Simulation summary

Calculations on Bi4OTe3IF3 [P3m1] with r²SCAN yield a total magnetic moment per atom of 0.00 Bohr magnetons per atom.